Calculated properties

Ba4LiCu2AgAs4 [Cm, #8]
functional: LDA
remark: doubtful: it includes the strain energy of another functional's geometry
E_mix (ref. Ba2LiCuAs2 and Ba2CuAgAs2, both Amm2): -8.972 meV atom⁻¹